First-principles data

When ZrF (space group No. 166) is calculated with PBE+D3(BJ) (remark: doubtful), the density of electronic states g(E) within roughly 0.2 eV on either side of the Fermi level is 0.210 states/eV per atom.
When AlGa₂P₃ (space group No. 9) (uniaxial [001] strain of +0.75%) is calculated with SevenNet-0 (machine-learned potential), the strain energy Es is 0.303 meV per atom and the uniaxial stress σ (positive in tension) is 0.621 GPa.
We ran PBE on Na₂FBr (space group No. 59) and found that its d_max from Na to its first coordination shell is 2.496 Å.
We ran rSCAN on Al₄PAs₂Sb (space group No. 8) and found that its hole conductivity effective mass (directional harmonic mean) is 0.268 m₀.
We ran optB88-vdW on MoTiS₄ (space group No. 187) and found that its D(EF) is 0.227 states/eV per atom.
When B1 BeS is calculated with r²SCAN, the relative energy vs. the sphalerite-type polymorph is 616.8 meV per atom.
When Ga₄In₄P₅As₃ (space group No. 8) (uniaxial [010] strain of +1.6%) is calculated with PBE, the average volume per atom is 24.8 Å³/atom.
We ran PBE on LuLiCs₂Cl₆ (space group No. 166) (uniaxial [112̄0] strain of -1.2%) and found that its conduction-band effective mass is 1.18 m₀.
When Ga₂InLuO₆ (space group No. 164) is calculated with SevenNet-l3i5 (machine-learned potential), the average volume per atom is 12.1 Å³/atom.
When tetragonal SnO (-0.75% biaxial strain parallel to (001)) is calculated with PBE+D3(BJ), the density of electronic states g(E) within roughly 0.2 eV on either side of the Fermi level is 0.044 states/eV per atom, the strain energy Es is 1.081 meV per atom and the average in-plane stress (tensile positive) is -1.294 GPa.
When Sn₂Ag (space group No. 166) is calculated with PBE, the average volume per atom is 24.4 Å³/atom.
When ZrTa₂N₃ (space group No. 174) is calculated with MS2 (remark: doubtful: it includes the strain energy of another functional's geometry), the formation energy per atom is -1.39 eV atom⁻¹.
We ran PBEsol on GaCu₂ScO₄ (space group No. 164) (-1.5% biaxial strain parallel to (0001)) and found that its conduction-band effective mass is 0.47 m₀.
When LaCa₇ (space group No. 187) (-1% biaxial strain parallel to (0001)) is calculated with r²SCAN, the density of electronic states g(E) within roughly 0.2 eV on either side of the Fermi level is 1.415 states/eV per atom, the strain energy Es is 1.424 meV per atom and the average in-plane stress (tensile positive) is -0.481 GPa.
When AlGa₂P₂As (space group No. 156) is calculated with PBE, the polycrystalline transverse sound velocity is 3.465 km s⁻¹ and the θD from elastic constants is 409.6 K.
When Al₃Ga₃Sb₄As₂ (space group No. 25) is calculated with LDA, the average volume per atom is 26.2 Å³/atom.